{"formula": "zinc oxide", "case": "Cu-for-Zn substitution next to a missing O atom, charge +2, spin 1/2, about Cs symmetry, nucleus: Cu with 3 O at 1.85 to 1.89 Å, part of the defect and with the most spin", "xc": "PBEsol on HSE06 geometries", "remark": "not checked against measurements", "copper-63 quadrupolar coupling constant [MHz]": 5.94}